Simulation summary

At the r2SCAN+rVV10 level, an unsupported 8-cation-layer HfO2 (011) slab cleaved from the monoclinic P21/c phase (4 H2O adsorbed on each surface per 37 Å² cell) (remark: not checked against measurements) shows an average bond distance in metal layer 1 counting inward from the surface (mean of top and bottom) of 2.126 Å, an average bond distance in metal layer 2 counting inward from the surface (mean of top and bottom) of 2.121 Å, an average bond distance in metal layer 3 counting inward from the surface (mean of top and bottom) of 2.125 Å and an average bond distance in metal layer 4 counting inward from the surface (mean of top and bottom) of 2.122 Å.
At the optB88-vdW//rev-vdW-DF2 level, the reaction H2O* + I* → HI* + OH* on Al/Co-terminated CoAl(110) (remark: not checked against measurements) shows a ΔE_rxn (species adsorbed separately) of 1.06 eV.